DFT results

| Formula | Space group | Case | Theory | Lattice thermal conductivity κ_L in the c direction at 300 K from the phonon BTE with the r2SCAN functional [W/mK] |
|---|---|---|---|---|
| ZnIn2SnP4 | I-4 | temperature: 300 | r²SCAN+rVV10 | 39.20 |
| kesterite copper zinc germanium sulfide | I-4 | temperature: 300 | DFT (r2SCAN) | 8.25 |
| CaBeO2 | P3121 | temperature: 300, grain: 1 | DFT (r2SCAN) | 10.57 |
| AgZnGaTe3 | I-42d | temperature: 300 | r²SCAN+rVV10 | 2.06 |